DFT results

When a C atom (bonded to 2 O and C, and to Si of the surface) of intact adsorbed acetic acid on bare C54-TiSi2(001) (coverage 0.64 per nm²) is calculated with r²SCAN ΔSCF on r²SCAN+rVV10 geometries (remark: not checked against measurements; the thin slab distorts; the surface is metastable, as it has a lower form), the C 1s XPS chemical shift vs. C bonded to 2 O and C in AcOH vapor with the adsorbate-free substrate's work function added is -4.22 eV, the initial-state component of the C 1s binding-energy shift with respect to C bonded to 2 O and another C in the free AcOH molecule (vacuum-referenced by adding the adsorbate-free surface's work function) is -0.48 eV and the final-state term of the C 1s CLS (ref. C bound to 2 O and C in AcOH gas, adsorbate-free surface WF added) is -3.74 eV.